Relaxed structures from a DFT study of Al on Si's site next to Al on Si's site in Si3N4 (P63/m)

They can include metastable forms and reference structures, such as a clean host or a free molecule. Learned potentials proposed many of the starting structures, and made any amorphous part.

A periodic cell (Al2N96Si70, charge -2), relaxed in DD-r2SCAN (24.8% exact exchange):
168
Lattice="0 -13.1054 0 11.3496 -6.5527 0 -3.7832 6.5527 11.5686" pbc="T T T"
N 8.58 -15.278 0.732
Si 5.365 -14.62 0.728
Si 9.969 -14.232 0.733
N 5.183 -12.902 0.73
N 1.364 -11.148 0.723
Si -0.215 -10.435 0.72
Si 7.354 -10.437 0.736
N -0.002 -8.733 0.747
N 4.8 -8.725 0.725
N 7.563 -8.729 0.72
Si 1.58 -8.06 0.717
Si 9.148 -8.063 0.724
Si 6.188 -7.702 0.715
N 1.413 -6.343 0.724
N 8.963 -6.349 0.73
N 5.144 -4.595 0.714
Si 3.568 -3.896 0.716
N 1.011 -2.153 0.73
N 3.782 -2.188 0.736
Si 2.413 -1.152 0.732
N 8.931 -11.107 0.776
N 10.334 -17.494 2.17
Si 7.778 -15.767 2.171
N 6.198 -15.065 2.175
N 2.382 -13.309 2.175
N 9.94 -13.309 2.204
Si 5.154 -11.955 2.173
Si 2.195 -11.593 2.167
Si 9.759 -11.595 2.191
N 3.777 -10.923 2.163
N 6.544 -10.937 2.182
Si 3.989 -9.215 2.166
N 2.413 -8.512 2.168
N 9.982 -8.507 2.172
N 6.16 -6.759 2.153
Si 1.37 -5.402 2.165
Si 8.936 -5.403 2.172
Si 5.978 -5.043 2.157
N -0.003 -4.368 2.185
N 2.761 -4.38 2.162
N 7.562 -4.37 2.172
Si 0.205 -2.661 2.169
N 8.578 -15.275 3.623
Si 5.367 -14.617 3.62
Si 9.971 -14.257 3.629
N 5.179 -12.901 3.616
N 1.364 -11.143 3.611
N 8.93 -11.143 3.637
Si -0.215 -10.442 3.616
Si 7.354 -10.443 3.625
N -0.001 -8.737 3.623
N 4.796 -8.727 3.606
N 7.564 -8.738 3.598
Si 1.582 -8.064 3.613
Si 9.146 -8.063 3.617
Si 6.187 -7.7 3.604
N 1.402 -6.348 3.613
N 8.969 -6.346 3.617
N 5.141 -4.594 3.583
Si 3.57 -3.892 3.609
N 1.009 -2.162 3.614
N 3.782 -2.181 3.616
Si 2.407 -1.15 3.618
N 3.783 -10.928 5.041
N 6.157 -6.76 5.025
N 2.733 -4.358 5.042
N 7.56 -4.369 5.049
Si 5.158 -11.96 5.066
Si 2.201 -11.59 5.054
N 6.555 -10.951 5.067
Si 3.997 -9.218 5.06
N 2.416 -8.515 5.055
N -1.388 -6.755 5.069
Si 1.368 -5.398 5.058
Si 8.932 -5.402 5.069
Si -1.588 -5.042 5.075
Si 5.96 -5.039 5.05
N -0.009 -4.368 5.066
Si 0.206 -2.661 5.06
Si 7.771 -2.664 5.071
N -1.367 -1.96 5.057
N 6.202 -1.944 5.061
N 2.368 -0.201 5.058
N -1.015 2.169 5.061
N 5.117 -4.51 6.4
N 8.579 -15.236 6.502
N 5.18 -12.904 6.507
N 8.936 -11.158 6.521
N 1.377 -11.139 6.496
Si -0.202 -10.447 6.507
Si 7.359 -10.441 6.516
N 0.006 -8.738 6.5
N 4.799 -8.747 6.492
N 7.575 -8.748 6.467
Si 1.589 -8.063 6.505
Si 9.145 -8.061 6.509
Si -1.364 -7.702 6.51
Si 6.189 -7.689 6.505
N 1.411 -6.344 6.504
N 8.996 -6.346 6.504
Si 3.572 -3.876 6.486
N 1.012 -2.166 6.501
N 3.766 -2.16 6.508
Si 5.362 -1.52 6.512
Si 2.398 -1.14 6.508
N 3.781 -10.934 7.933
N 2.409 -8.518 7.945
N 6.19 -6.767 7.859
Al 5.975 -5.006 7.944
Si 0.211 -2.663 7.949
N -1.351 -1.954 7.945
Si 2.202 1.517 7.948
Si 5.16 -11.956 7.954
N 6.563 -10.957 7.957
Si 4.002 -9.215 7.962
N -1.367 -6.764 7.955
Si 1.396 -5.397 7.955
Si -1.572 -5.054 7.96
N 0.009 -4.373 7.954
N 2.777 -4.373 7.954
N 7.662 -4.311 7.96
Si 7.796 -2.65 7.959
N 6.203 -1.95 7.956
N 2.354 -0.199 7.951
Si -2.409 1.163 7.956
N -0.968 2.145 7.952
Si 7.379 -10.448 9.403
N 4.742 -8.773 9.408
N 7.649 -8.801 9.419
N 0.01 -8.737 9.405
Si 1.598 -8.067 9.401
Si -1.358 -7.697 9.408
Al 6.209 -7.674 9.391
N 1.416 -6.346 9.403
N -2.409 -4.654 9.403
Si 3.584 -3.887 9.423
N 1.012 -2.171 9.398
N 3.77 -2.167 9.399
Si -2.195 -1.523 9.4
Si 5.361 -1.517 9.399
Si 2.399 -1.146 9.394
N -2.364 0.202 9.401
N 5.176 0.204 9.401
N 1.382 1.969 9.4
Si -0.2 2.659 9.397
N -2.769 4.435 9.412
N 5.125 -4.536 9.503
Si 5.159 -11.957 10.848
N 6.561 -10.96 10.85
Si 3.992 -9.221 10.839
Si -1.581 -5.051 10.849
N -0.004 -4.372 10.848
Si 0.212 -2.664 10.846
Si 7.776 -2.648 10.844
N 2.362 -0.207 10.84
Si -2.427 1.152 10.837
Si 2.202 1.51 10.844
N -1.016 2.169 10.839
N 3.779 -10.937 10.872
N 2.403 -8.522 10.859
N -1.372 -6.761 10.862
N 6.184 -6.699 10.947
Si 1.374 -5.401 10.851
Si 5.969 -5.026 10.882
N 2.74 -4.362 10.869
N 7.569 -4.345 10.869
N -1.346 -1.949 10.856
N 6.202 -1.937 10.851

A periodic cell (Al2N96Si70), relaxed in r2SCAN:
168
Lattice="0 -13.173 0 11.4081 -6.5865 0 -3.8027 6.5865 11.6245" pbc="T T T"
N 8.625 -15.329 0.723
Si 5.388 -14.705 0.719
Si 10.039 -14.328 0.722
N 5.149 -12.999 0.698
N 1.359 -11.215 0.72
N 9.01 -11.197 0.733
Si -0.212 -10.495 0.721
N 0.005 -8.785 0.707
N 4.823 -8.779 0.724
Si 1.596 -8.115 0.717
N 1.429 -6.39 0.718
N 9.011 -6.359 0.725
N 5.186 -4.534 0.694
Si 3.584 -3.899 0.716
N 1.065 -2.204 0.698
N 3.798 -2.193 0.729
Si 2.436 -1.147 0.717
Si 7.392 -10.621 0.783
Si 9.305 -8.043 0.768
Si 6.127 -7.663 0.775
N 7.642 -8.77 1.288
N 6.522 -11.125 2.099
N 10.197 -8.472 2.148
N 6.11 -6.658 2.092
N 10.383 -17.568 2.175
Si 7.819 -15.804 2.183
N 6.228 -15.121 2.181
N 2.371 -13.392 2.179
N 10.034 -13.386 2.171
Si 5.125 -12.065 2.164
Si 2.18 -11.669 2.179
Si 9.862 -11.663 2.198
N 3.762 -11.01 2.158
Si 3.999 -9.302 2.193
N 2.421 -8.572 2.168
Si 1.414 -5.449 2.176
Si 8.966 -5.385 2.177
Si 5.999 -4.982 2.162
N 0.044 -4.4 2.156
N 2.806 -4.417 2.179
N 7.605 -4.341 2.176
Si 0.303 -2.702 2.166
N 7.69 -8.746 2.93
Si 9.286 -8.053 3.526
N 8.623 -15.314 3.637
Si 5.39 -14.687 3.642
Si 10.042 -14.319 3.637
N 5.166 -12.976 3.644
N 1.353 -11.22 3.634
N 9.069 -11.227 3.631
Al 7.376 -10.577 3.586
Si -0.215 -10.492 3.634
N 0.005 -8.782 3.629
N 4.786 -8.839 3.629
Si 1.601 -8.115 3.631
Al 6.171 -7.671 3.58
N 1.429 -6.387 3.634
N 9.013 -6.356 3.621
N 5.195 -4.57 3.645
Si 3.601 -3.909 3.641
N 1.054 -2.205 3.639
N 3.804 -2.196 3.639
Si 2.431 -1.157 3.638
N -1.413 -1.979 5.019
Si 5.168 -12.015 5.099
Si 2.195 -11.663 5.088
N 3.773 -10.997 5.104
N 6.537 -10.998 5.142
Si 4.007 -9.283 5.079
N 2.418 -8.57 5.091
N -1.381 -6.802 5.099
N 6.24 -6.747 5.141
Si 1.397 -5.436 5.09
Si 8.981 -5.414 5.087
Si -1.575 -5.078 5.082
Si 6.028 -5.054 5.097
N 0.019 -4.397 5.101
N 2.797 -4.416 5.093
N 7.616 -4.364 5.082
Si 0.205 -2.689 5.067
Si 7.816 -2.651 5.088
N 6.227 -1.959 5.097
N 2.377 -0.214 5.088
N -1.023 2.187 5.087
N 7.595 -8.786 6.43
N 8.618 -15.335 6.548
N 1.363 -11.22 6.545
N 8.987 -11.203 6.536
Si -0.211 -10.498 6.542
Si 7.385 -10.519 6.525
N 4.808 -8.758 6.538
Si 1.594 -8.109 6.54
Si 9.182 -8.102 6.499
Si -1.375 -7.744 6.546
Si 6.207 -7.73 6.524
N 1.424 -6.381 6.546
N 9.031 -6.378 6.528
Si 3.599 -3.913 6.546
N 0.989 -2.161 6.524
Si 5.383 -1.518 6.55
Si 2.407 -1.157 6.538
N 5.189 -12.977 6.554
N 0.002 -8.786 6.55
N 5.186 -4.593 6.552
N 3.789 -2.196 6.565
Si 5.187 -12.013 7.989
N 3.802 -10.979 8.001
N 6.592 -10.997 8
Si 4.011 -9.26 7.989
N 2.423 -8.562 7.997
N -1.403 -6.792 7.997
N 6.2 -6.8 7.998
Si 1.386 -5.426 7.994
Si -1.592 -5.067 7.987
Si 6.019 -5.076 7.99
N 0.002 -4.391 7.994
N 2.788 -4.397 8.005
N 7.609 -4.394 7.99
Si 0.195 -2.675 7.978
Si 7.808 -2.676 7.992
N -1.393 -1.976 7.96
N 6.215 -1.978 8.009
N 2.396 -0.217 7.999
Si -2.416 1.154 7.986
Si 2.214 1.513 7.991
N -1.021 2.18 7.994
Si 7.4 -10.499 9.44
N 4.82 -8.762 9.445
N 7.605 -8.783 9.419
Si 1.593 -8.101 9.446
Si -1.384 -7.741 9.446
Si 6.222 -7.746 9.441
N 1.427 -6.371 9.448
N -2.424 -4.613 9.443
N 5.185 -4.62 9.449
N 1.008 -2.173 9.434
Si -2.213 -1.523 9.425
Si 2.409 -1.161 9.45
N -2.387 0.201 9.436
N 5.216 0.209 9.45
N 1.374 1.953 9.445
Si -0.207 2.673 9.444
N -2.799 4.419 9.446
N 0 -8.781 9.452
Si 3.606 -3.919 9.457
Si 5.394 -1.508 9.458
N 3.803 -2.195 9.554
Si 5.187 -12.001 10.888
N 3.807 -10.973 10.9
N 6.587 -10.99 10.893
Si 4.015 -9.252 10.898
N 2.431 -8.555 10.894
N -1.414 -6.787 10.892
N 6.206 -6.795 10.894
Si 1.375 -5.43 10.905
Si -1.593 -5.065 10.895
Si 6.024 -5.077 10.896
N 0.001 -4.388 10.894
N 2.797 -4.385 10.915
N 7.61 -4.399 10.891
Si 0.206 -2.677 10.89
Si 7.828 -2.691 10.898
N -1.376 -1.975 10.881
N 6.213 -1.979 10.923
N 2.413 -0.22 10.906
Si -2.413 1.146 10.892
Si 2.217 1.532 10.9
N -1.02 2.173 10.892

A periodic cell (Al2N96Si70, charge -1, net moment 1 μB), relaxed in r2SCAN:
168
Lattice="0 -13.173 0 11.4081 -6.5865 0 -3.8027 6.5865 11.6245" pbc="T T T"
N 8.623 -15.335 0.724
Si 5.386 -14.696 0.722
Si 10.035 -14.331 0.722
N 5.17 -12.986 0.705
N 1.363 -11.214 0.723
N 8.993 -11.201 0.73
Si -0.21 -10.496 0.724
Si 7.385 -10.522 0.728
N 0.003 -8.785 0.703
N 4.811 -8.762 0.723
Si 1.594 -8.111 0.72
Si 9.202 -8.096 0.739
Si 6.205 -7.721 0.725
N 1.423 -6.385 0.72
N 9.025 -6.372 0.731
N 5.187 -4.565 0.704
Si 3.594 -3.907 0.721
N 1.027 -2.184 0.719
N 3.794 -2.195 0.728
Si 2.42 -1.153 0.725
N 7.604 -8.781 0.788
N 6.533 -11.031 2.09
N 6.199 -6.72 2.084
N 10.387 -17.561 2.175
Si 7.817 -15.82 2.183
N 6.229 -15.125 2.179
N 2.373 -13.389 2.181
N 10.035 -13.392 2.168
Si 5.163 -12.022 2.159
Si 2.193 -11.664 2.18
Si 9.839 -11.667 2.188
N 3.771 -10.998 2.16
Si 4.005 -9.282 2.187
N 2.412 -8.572 2.169
N 10.073 -8.53 2.175
Si 1.401 -5.438 2.176
Si 8.984 -5.406 2.177
Si 6.022 -5.041 2.157
N 0.027 -4.398 2.158
N 2.803 -4.419 2.178
N 7.615 -4.358 2.18
Si 0.231 -2.689 2.175
N 8.623 -15.315 3.635
Si 5.392 -14.675 3.635
Si 10.041 -14.318 3.635
N 5.187 -12.961 3.634
N 9.063 -11.268 3.634
N 1.355 -11.219 3.633
Al 7.382 -10.573 3.633
Si -0.215 -10.491 3.634
N 0.004 -8.781 3.633
N 4.761 -8.814 3.632
N 7.698 -8.74 3.632
Si 1.6 -8.114 3.632
Si 9.278 -8.053 3.633
Al 6.177 -7.673 3.632
N 1.428 -6.385 3.631
N 9.06 -6.339 3.634
N 5.2 -4.596 3.632
Si 3.612 -3.915 3.631
N 1.033 -2.196 3.632
N 3.806 -2.196 3.634
Si 2.423 -1.162 3.632
Si 5.163 -12.022 5.108
Si 2.193 -11.664 5.086
N 3.771 -10.998 5.107
Si 4.005 -9.282 5.077
N 2.412 -8.572 5.094
N -1.373 -6.805 5.103
Si 1.401 -5.438 5.086
Si 8.984 -5.406 5.091
Si -1.569 -5.081 5.08
Si 6.023 -5.041 5.107
N 0.027 -4.398 5.105
N 2.804 -4.419 5.084
N 7.615 -4.357 5.088
Si 0.231 -2.689 5.089
Si 7.817 -2.647 5.087
N 6.229 -1.952 5.091
N -1.335 -1.943 5.091
N 2.373 -0.216 5.083
N -1.021 2.199 5.094
N 6.533 -11.032 5.176
N 6.199 -6.72 5.18
N 8.622 -15.334 6.547
N 1.362 -11.215 6.543
N 8.992 -11.2 6.538
Si -0.211 -10.495 6.546
Si 7.385 -10.523 6.537
N 4.812 -8.762 6.542
N 7.604 -8.782 6.475
Si 1.594 -8.111 6.542
Si 9.202 -8.097 6.527
Si -1.373 -7.743 6.549
Si 6.205 -7.721 6.538
N 1.422 -6.385 6.541
N 9.026 -6.372 6.537
Si 3.595 -3.908 6.541
N 1.027 -2.185 6.545
N 3.795 -2.195 6.542
Si 5.386 -1.522 6.548
Si 2.419 -1.154 6.538
N 5.17 -12.986 6.562
N 0.003 -8.784 6.561
N 5.189 -4.565 6.56
Si 5.183 -12.019 7.997
N 3.802 -10.978 8.002
N 6.591 -11.003 8.011
Si 4.014 -9.261 7.991
N 2.426 -8.563 7.997
N -1.405 -6.791 8
N 6.194 -6.793 8.01
Si 1.384 -5.433 7.99
Si -1.592 -5.066 7.99
Si 6.016 -5.066 7.996
N 0.002 -4.394 7.995
N 2.786 -4.412 7.989
N 7.609 -4.39 7.993
Si 0.209 -2.679 7.99
Si 7.813 -2.673 7.993
N -1.378 -1.971 7.983
N 6.229 -1.97 8.001
N 2.387 -0.207 7.988
Si -2.42 1.157 7.992
Si 2.211 1.518 7.99
N -1.022 2.181 7.997
Si 7.397 -10.502 9.449
N 4.819 -8.763 9.449
N 7.605 -8.783 9.423
Si 1.591 -8.106 9.446
Si -1.383 -7.741 9.449
Si 6.22 -7.742 9.449
N 1.409 -6.382 9.44
N -2.425 -4.614 9.447
N 5.183 -4.613 9.449
Si 3.597 -3.917 9.44
N 1.014 -2.178 9.44
Si -2.211 -1.521 9.438
Si 2.414 -1.157 9.438
N -2.389 0.204 9.442
N 1.374 1.972 9.44
Si -0.209 2.676 9.446
N -2.788 4.413 9.447
N -0.002 -8.781 9.453
N 3.801 -2.196 9.459
Si 5.393 -1.517 9.452
N 5.212 0.205 9.453
Si 5.185 -12.015 10.901
N 3.804 -10.978 10.9
N 6.585 -10.992 10.899
Si 4.011 -9.26 10.9
N 2.427 -8.557 10.897
N -1.417 -6.791 10.898
N 6.204 -6.793 10.898
Si 1.381 -5.433 10.895
Si -1.59 -5.066 10.899
Si 6.014 -5.068 10.904
N 0 -4.391 10.891
N 2.789 -4.416 10.879
N 7.608 -4.393 10.891
Si 0.211 -2.675 10.899
Si 7.814 -2.678 10.898
N -1.378 -1.977 10.888
N 6.227 -1.97 10.906
N 2.389 -0.207 10.876
Si -2.419 1.153 10.896
Si 2.211 1.521 10.893
N -1.019 2.175 10.896

A periodic cell (Al2N96Si70, charge -2), relaxed in r2SCAN:
168
Lattice="0 -13.173 0 11.4081 -6.5865 0 -3.8027 6.5865 11.6245" pbc="T T T"
N 8.624 -15.356 0.735
Si 5.393 -14.695 0.732
Si 10.02 -14.305 0.737
N 5.21 -12.969 0.733
N 1.371 -11.206 0.726
Si -0.216 -10.489 0.723
Si 7.392 -10.491 0.74
N 4.825 -8.769 0.729
N 7.602 -8.774 0.724
Si 1.588 -8.102 0.721
Si 9.195 -8.105 0.728
Si 6.22 -7.742 0.718
N 1.421 -6.376 0.728
N 9.01 -6.382 0.733
N 5.17 -4.619 0.717
Si 3.586 -3.916 0.719
N 1.016 -2.164 0.733
N 3.801 -2.2 0.739
Si 2.425 -1.158 0.736
N 8.976 -11.164 0.78
N -0.003 -8.777 0.75
N 10.387 -17.585 2.181
Si 7.818 -15.848 2.181
N 6.23 -15.142 2.185
N 2.394 -13.377 2.186
N 9.991 -13.377 2.215
Si 5.181 -12.017 2.184
Si 2.206 -11.652 2.177
Si 9.809 -11.655 2.202
N 3.797 -10.979 2.174
N 6.578 -10.994 2.193
Si 4.01 -9.262 2.176
N 2.426 -8.556 2.178
N 10.034 -8.55 2.182
N 6.191 -6.793 2.164
Si 1.377 -5.43 2.176
Si 8.982 -5.431 2.182
Si 6.008 -5.069 2.167
N -0.004 -4.39 2.195
N 2.775 -4.404 2.172
N 7.6 -4.393 2.182
Si 0.206 -2.674 2.18
N 8.622 -15.353 3.641
Si 5.395 -14.693 3.637
Si 10.023 -14.33 3.647
N 5.206 -12.968 3.633
N 1.37 -11.201 3.628
Si -0.217 -10.496 3.633
Si 7.391 -10.497 3.643
N -0.001 -8.782 3.64
N 4.82 -8.771 3.623
N 7.603 -8.782 3.616
Si 1.59 -8.106 3.63
Si 9.194 -8.104 3.635
Si 6.219 -7.74 3.621
N 1.41 -6.381 3.631
N 9.016 -6.379 3.634
N 5.167 -4.618 3.599
Si 3.588 -3.912 3.626
N 1.015 -2.172 3.631
N 3.801 -2.193 3.634
Si 2.419 -1.156 3.636
N 8.975 -11.201 3.656
N 6.188 -6.794 5.049
Si 5.185 -12.022 5.09
Si 2.212 -11.65 5.079
N 3.802 -10.984 5.066
N 6.588 -11.007 5.092
Si 4.017 -9.266 5.085
N 2.429 -8.558 5.079
N -1.395 -6.789 5.094
Si 1.375 -5.426 5.082
Si 8.978 -5.43 5.093
Si -1.596 -5.068 5.1
Si 5.99 -5.065 5.074
N -0.009 -4.39 5.09
N 2.747 -4.381 5.066
N 7.599 -4.391 5.074
Si 0.207 -2.675 5.084
Si 7.812 -2.678 5.095
N -1.374 -1.969 5.082
N 6.234 -1.954 5.085
N 2.38 -0.201 5.082
N -1.021 2.179 5.086
N 5.144 -4.534 6.431
N 8.623 -15.314 6.533
N 5.208 -12.971 6.539
N 1.384 -11.197 6.528
Si -0.203 -10.501 6.538
Si 7.397 -10.495 6.548
N 0.006 -8.783 6.532
N 4.824 -8.792 6.524
N 7.614 -8.793 6.498
Si 1.597 -8.104 6.536
Si 9.192 -8.103 6.541
Si -1.371 -7.742 6.541
Si 6.22 -7.728 6.537
N 1.419 -6.377 6.535
N 9.043 -6.378 6.536
Si 3.591 -3.897 6.517
N 1.018 -2.177 6.533
N 3.786 -2.172 6.539
Si 5.39 -1.528 6.544
Si 2.41 -1.146 6.539
N 8.982 -11.216 6.553
N 6.22 -6.802 7.898
Si 5.187 -12.017 7.993
N 3.8 -10.99 7.971
N 6.597 -11.014 7.996
Si 4.022 -9.262 8.001
N 2.422 -8.562 7.983
N -1.375 -6.799 7.994
Si 1.404 -5.425 7.993
Si -1.58 -5.08 7.999
Al 6.005 -5.033 7.982
N 0.01 -4.395 7.992
N 2.793 -4.396 7.993
N 7.7 -4.333 7.999
Si 0.212 -2.677 7.988
Si 7.836 -2.664 7.998
N -1.357 -1.964 7.983
N 6.236 -1.96 7.995
N 2.366 -0.2 7.99
Si -2.421 1.17 7.994
Si 2.214 1.525 7.986
N -0.974 2.156 7.99
Si 7.418 -10.501 9.449
Si 1.606 -8.108 9.446
Al 6.24 -7.714 9.437
N 1.424 -6.379 9.449
N -2.422 -4.678 9.449
N 1.018 -2.181 9.443
N 3.79 -2.179 9.444
Si -2.206 -1.531 9.445
Si 5.389 -1.525 9.445
Si 2.412 -1.152 9.439
N -2.376 0.202 9.446
N 5.204 0.205 9.447
N 1.388 1.979 9.445
Si -0.201 2.672 9.442
N 0.01 -8.782 9.45
N 4.767 -8.817 9.453
N 7.688 -8.846 9.465
Si -1.365 -7.737 9.454
N 5.152 -4.561 9.548
Si 3.603 -3.908 9.469
N -2.783 4.459 9.458
Si 5.186 -12.019 10.9
N 3.799 -10.994 10.924
N 6.595 -11.016 10.902
Si 4.013 -9.268 10.891
N 2.416 -8.566 10.912
N -1.38 -6.796 10.915
Si 1.382 -5.428 10.904
Si -1.59 -5.077 10.902
Si 5.999 -5.053 10.935
N -0.003 -4.394 10.901
N 2.755 -4.385 10.922
N 7.608 -4.367 10.921
Si 0.214 -2.678 10.899
Si 7.816 -2.662 10.896
N -1.352 -1.959 10.909
N 6.235 -1.947 10.903
N 2.374 -0.208 10.893
Si -2.44 1.158 10.889
Si 2.214 1.518 10.896
N -1.021 2.179 10.891
N 6.215 -6.734 10.999
